First-principles data

r²SCAN predicts that C-site W in Si2CN4 (space group Aea2, #41) has a r_min(W–N), charge state q = -4 of 1.81 Å and a displacement of W from the lattice site in charge state -4 of 1.57 Å.